InGa3N2As2 in Cmm2, C substituting for N, 1 in 8 / r²SCAN / unit-cell edge length a 7.107 Å / unit-cell parameter b 7.434 Å / unit cell dimension c 5.322 Å / doped-site bond distance d_avg, averaged over the 4 nearest neighbours 2.077 Å / volume change per atom 0.065 %
A-type Y₂O₃ (101̄1) surface, 16.6 Å film / HSE06 / calculated electronic band gap 1.43 eV; vs lab value: bulk Y2O3 (Ia-3): band gap = 5.5 eV